[r²SCAN+rVV10] P21/c-ZrO₂, on a (001) polar-phase template at 0% epitaxial strain, each phase in its own minimum-energy orientation: average dynamical charge of Zr, Born (transverse) = 5.30 e, average dynamical charge of O, Born (transverse) = -2.65 e